Computed values

| compound | symmetry | functional | formation enthalpy [eV atom⁻¹] | experimental value |
|---|---|---|---|---|
| CdTe | P-3m1 | DFT (PBE) | -0.38 | CdTe (F-43m): formation enthalpy = -92 kJ/mol (298 K) |
| trigonal CaF₆FeNa | P3̄1c, #163 | r2SCAN+U | -3.27 | - |